Calculated properties

LaAgTe₂ (lanthanum silver telluride) (R3̄m) | r2SCAN+rVV10 | ΔE_f -1.1 eV/atom